PBEsol run on rhombohedral HfZn2SiO6 (space group R3) finished: ΔH_f = -2.41 eV/atom
r²SCAN run on thortveitite-type calcium pyroarsenate (space group C2/m) finished: minimum optical phonon frequency ω_min at the Γ point (imaginary modes negative) = -59.21 1/cm, average electronic part of the relative permittivity = 2.888, n_∞ (orientational average) = 1.699
r²SCAN run on monoclinic CdCa4SrSe6 (space group C2/m) finished: mean nearest-neighbour (NN) distance of calcium for a coordination number of 6 = 2.973 Å, mean nearest-neighbour (NN) distance of cadmium for a coordination number of 6 = 2.922 Å
r2SCAN0 run on rhombohedral ZnCd4STe4 (space group R3m) finished: cell volume per atom = 31.5 Å^3/atom
HSE06 run on trigonal BiMgRbBr6 (space group P312) (remark: without LO-TO splitting) finished: highest-frequency Γ mode without LO–TO splitting = 232 1/cm
PET-OMAD-S (machine-learned potential) run on trigonal ZnHg2Mg3S6 (space group P3m1) finished: minimum optical phonon frequency ω_min at the Γ point (imaginary modes negative) = 20.25 1/cm
MACE-MPA-0 (machine-learned potential) run on hexagonal Sn2Al3CoY3 (space group P-62m) (remark: without LO-TO splitting) finished: highest-frequency Γ mode without LO–TO splitting = 318 1/cm
r²SCAN run on trigonal Sn2TiSr2BaO9 (space group P3m1) finished: average electron effective mass = 1.09 m₀
SCAN run on Ru2AlSn (space group P4/mmm) (remark: doubtful: it includes the strain energy of another functional's geometry) finished: ΔH_mix relative to RuAl (Pm-3m) and RuSn (Pm-3m) = -16.53 meV/atom
rVV10 run on monoclinic thionyl dichloride (SOCl2) (space group P21/m), at 2 GPa finished: calculated band gap E_g = 2.68 eV
PET-OMat-S (machine-learned potential) run on tetragonal In6TiZrSc4 (space group I4/mmm) finished: cell volume per atom = 21.9 Å^3/atom
AM05 run on MnAgZnIn (space group P4mm), -2.25% uniaxial strain along [110], other dimensions held finished: mean Fermi velocity ⟨v_F⟩ = 4.006 10⁵ m/s, max. atomic spin moment m_s = 2.896 Bohr magnetons, E(ε) − E(0) = 4.177 meV/atom, σ (uniaxial, tension positive) = -3.378 GPa